Calculated properties

binary-encounter-Bethe (BEB) theory on Hartree-Fock orbitals with an ωB97M-V threshold predicts that gaseous Li(OAc) (name: (acetato)lithium) (remark: this method missed its lab check) has a maximum total EI cross section of 8.75 Å².

binary-encounter-Bethe (BEB) theory on Hartree-Fock orbitals with an ωB97M-V threshold gives gaseous YCp2H (name: bis(cyclopentadienyl)hydridoyttrium) (remark: not checked against measurements) a maximum total EI cross section of 26.2 Å² and an electron energy E_max at peak ionization cross section of 71 eV.

binary-encounter-Bethe (BEB) theory on Hartree-Fock orbitals with an ωB97M-V threshold gives gaseous SnH3(SMe) (name: trihydrido(methanethiolato)tin) (remark: this method missed its lab check) a maximum total EI cross section of 11.9 Å².

binary-encounter-Bethe (BEB) theory on Hartree-Fock orbitals with an ωB97M-V threshold predicts that gaseous GaMe(NCO) (name: (isocyanato)(methyl)gallium) (remark: this method missed its lab check) has a maximum total EI cross section of 9.88 Å².

binary-encounter-Bethe (BEB) theory on Hartree-Fock orbitals with an ωB97M-V threshold predicts that gaseous SiMe(NC4H8) (name: methyl(pyrrolidino)silicon) (remark: this method missed its lab check) has a maximum total EI cross section of 18.3 Å².

binary-encounter-Bethe (BEB) theory on G0W0 levels//ωB97X-D3(BJ) predicts that gaseous Mo(O)MeCl (name: chloro(methyl)oxomolybdenum) (remark: not checked against measurements) has a maximum total EI cross section of 13.2 Å² and an electron energy E_max at peak ionization cross section of 75 eV.

binary-encounter-Bethe (BEB) theory on G0W0 levels//ωB97X-D3(BJ) predicts that gaseous Ir(CO)(CNMe) (name: carbonyl(methyl isocyanide)iridium) (remark: not checked against measurements) has a maximum total EI cross section of 18.3 Å² and an electron energy E_max at peak ionization cross section of 72 eV.

binary-encounter-Bethe (BEB) theory on G0W0 levels//ωB97X-D3(BJ) predicts that gaseous GaH2(OH2) (name: aquadihydridogallium) (remark: this method missed its lab check) has a maximum total EI cross section of 7.11 Å².

binary-encounter-Bethe (BEB) theory on G0W0 levels//ωB97X-D3(BJ) gives gaseous MoF5(NCO) (name: pentafluoro(isocyanato)molybdenum) (remark: not checked against measurements) a maximum total EI cross section of 14.2 Å² and an electron energy E_max at peak ionization cross section of 110 eV.

binary-encounter-Bethe (BEB) theory on Hartree-Fock orbitals with an ωB97M-V threshold predicts that gaseous ZrCl3(dmae) (name: trichloro(2-dimethylaminoethoxo)zirconium) (remark: not checked against measurements) has a maximum total EI cross section of 25.5 Å² and an electron energy E_max at peak ionization cross section of 78 eV.

binary-encounter-Bethe (BEB) theory on Hartree-Fock orbitals with an ωB97M-V threshold gives gaseous SiMe(CF3) (name: methyl(trifluoromethyl)silicon) (remark: this method missed its lab check) a maximum total EI cross section of 9.95 Å².

binary-encounter-Bethe (BEB) theory on G0W0 levels//ωB97X-D3(BJ) gives gaseous AuH (name: gold monohydride) (remark: not checked against measurements) a maximum total EI cross section of 7.24 Å² and an electron energy E_max at peak ionization cross section of 74 eV.